Simulation summary

| compound | space group | system | theory | result |
|---|---|---|---|---|
| Te2As2Se | R-3m, no. 166 | - | PET-MAD-S 1.6+D3(BJ) (machine-learned potential) | elastic stiffness constant C44 16.32 GPa; Poisson's ratio (Hill) 0.249 |
| RbCl2 | I4/mmm, no. 139 | (110) plane strained biaxially by -1.5% | HSE06 | electron band mass 1.41 m_0 |